Computed values

manganese pyrovanadate (Mn2V2O7) (P-1), neutral vanadium-on-Mn antisite, 66-atom simulation cell / PBEsol / computed energy separation between the highest filled and lowest empty states: 0.000 eV
CuIn3P2Te2 (P-4m2), Si replacing P, substitution level 1/8 / optB88-vdW / computed energy separation between the highest filled and lowest empty states: 0.000 eV
YbMnSb2 (P4/nmm), neutral missing Sb atom (8-fold site), 32-atom simulation cell / PBEsol (remark: 4f levels left out) / computed energy separation between the highest filled and lowest empty states: 0.000 eV
Hf2SnSSe5 (P3m1), Zr replacing Sn, substitution level 1/4 / rVV10 / computed energy separation between the highest filled and lowest empty states: 0.071 eV
Pb4Sn4S7Se (Pm) / OFR2 / computed energy separation between the highest filled and lowest empty states: 0.035 eV
Ga2AlAsSe3 (Cm), Sn replacing Al, substitution level 1/6 / LDA / computed energy separation between the highest filled and lowest empty states: 0.000 eV
bismuth (Bi) (P63/mmc) / r2SCAN / computed energy separation between the highest filled and lowest empty states: 0.000 eV
Ru3Sn7 (Im-3m), Sb replacing Sn (4-fold site), substitution level 1/28 / r²SCAN+D3(BJ)-ATM / computed energy separation between the highest filled and lowest empty states: 0.000 eV
MoCoGa (F-43m), Ir replacing Co, substitution level 1/8 / LDA / computed energy separation between the highest filled and lowest empty states: 0.000 eV
c-indium sesquioxide, Rh replacing In (site 1 of 2), substitution level 1/16 / PBE0 / computed energy separation between the highest filled and lowest empty states: 2.547 eV
IrGeP (Pmn21), neutral Ge-on-Ir antisite, 24-atom simulation cell / r²SCAN+SOC / computed energy separation between the highest filled and lowest empty states: 0.000 eV
K3Cd3OCl8 (P1), long dopant–dopant distance / r2SCAN / computed energy separation between the highest filled and lowest empty states: 1.767 eV
beta-Mn3Al9Si / HSE06 (remark: doubtful: the moment doesn't fit the electron count, so bands are partly filled on this k-mesh) / computed energy separation between the highest filled and lowest empty states: 0.000 eV / maximum site-projected spin moment: 2.503 Bohr magnetons
Sn4Si4CGe7 (P1) / HSE06 / computed energy separation between the highest filled and lowest empty states: 0.137 eV
Si7Ge3Sn4 (P1), neutral Sn-on-Ge antisite (next to 4 Sn), 28-atom simulation cell / HISS / computed energy separation between the highest filled and lowest empty states: 0.079 eV
calcium strontium orthosilicate (SrCaSiO4) (P21/m), Sb replacing Si, substitution level 1/4 / GW (G₀W₀@r²SCAN) / computed energy separation between the highest filled and lowest empty states: 2.876 eV
Ra3Mg2Sb4 (C2/m), Sn replacing Sb (3-fold site), substitution level 1/16 / vdW-DF2 / computed energy separation between the highest filled and lowest empty states: 0.000 eV
Hg5SSeTe3 (Cm), Bi replacing Te (site 3 of 3), substitution level 1/9 / HSE06 / computed energy separation between the highest filled and lowest empty states: 0.000 eV
ordered GaP0.125As0.875 (I-42m), Pb replacing Ga (next to 3 As and 1 P), substitution level 1/16 / PBEsol / computed energy separation between the highest filled and lowest empty states: 0.000 eV
Ga3TeSeS, Cd replacing Ga (next to 1 Ga and 3 Se) in a sheet, substitution level 1/18 / HSE06 / computed energy separation between the highest filled and lowest empty states: 0.000 eV
K2LiGaAs2 (Cmce), Zn substituting for Ga, 1 in 4 / r²SCANh / computed energy separation between the highest filled and lowest empty states: 0.000 eV
WMo3S4Se2Te2 (P3m1), neutral Mo vacancy (next to 6 Te), 36-atom cell / HSE06+D3(BJ) / computed energy separation between the highest filled and lowest empty states: 0.000 eV
Cd4Hg3Te7 (C2), Al replacing Cd (site 3 of 4), substitution level 1/8 / LDA / computed energy separation between the highest filled and lowest empty states: 0.000 eV
Ba2SrNBi (P2/m), Sn substituting for Bi, 1 in 6 / LDA / computed energy separation between the highest filled and lowest empty states: 0.000 eV
Cd2SeTe (I-42d), S substituting for Te, 1 in 8 / HSE06 / computed energy separation between the highest filled and lowest empty states: 1.439 eV
Bi10Se3 (R-3m), Te replacing Se (3-fold site), substitution level 1/12 / HSEsol / computed energy separation between the highest filled and lowest empty states: 0.000 eV
HgZn3Se3Te (Pm), S replacing Se (next to 1 Hg and 3 Zn), 16.7% S substitution / PBEsol / computed energy separation between the highest filled and lowest empty states: 0.119 eV
Ga6Al3As5TeSb3 (P3), long dopant–dopant distance / r²SCAN+D3(BJ)-ATM / computed energy separation between the highest filled and lowest empty states: 0.000 eV
CsLiFeS2 (Cmme), Br replacing S, substitution level 1/12 / PBEsol / computed energy separation between the highest filled and lowest empty states: 0.000 eV
Hf2Zr2S7Se (P3m1), Br replacing S (site 1 of 7), substitution level 1/28 / HSE06+D3(BJ) / computed energy separation between the highest filled and lowest empty states: 0.000 eV
WMoSSe3 (P21/m), neutral S-on-W antisite, 24-atom simulation cell / LDA / computed energy separation between the highest filled and lowest empty states: 0.000 eV
Mg5CuO6 (C2/m), Fe replacing Cu, substitution level 1/4 / HSE06 / computed energy separation between the highest filled and lowest empty states: 0.155 eV / total spin moment per cell: 7 Bohr magnetons / maximum site-projected spin moment: 3.587 Bohr magnetons